Calculations on ScAgO2 (P63/mmc) (+1% biaxial strain in the (0001) plane) with GGA-PBEsol yield an average electron effective mass of 0.59 m₀.
With r²SCAN, we obtain for monoclinic La4N2Te3 (C2/c, monoclinic) an average electron effective mass of 0.88 m₀.
Calculations on tetragonal Zr3Pt3Ge2C (I-4m2, tetragonal) with rev-vdW-DF2 yield an average electron effective mass of 0.14 m₀.
Calculations on triclinic Se5S3 (P1, triclinic) with rVV10 (remark: doubtful) yield an average electron effective mass of 0.61 m₀.
With r2SCAN+D3(BJ)-ATM+SOC, we obtain for orthorhombic CsMgAgS2 (Cmme, orthorhombic) an average electron effective mass of 0.44 m₀.
With r²SCAN, we obtain for cubic Tl3SO4F (P-43m, cubic) an average electron effective mass of 0.32 m₀.
With DFT-LDA, we obtain for cubic LiYAuGa (F-43m, cubic) an average electron effective mass of 0.64 m₀.
Calculations on orthorhombic CdHg2Zn3Te6 (Pmm2, orthorhombic) with TASK yield an average electron effective mass of 0.10 m₀.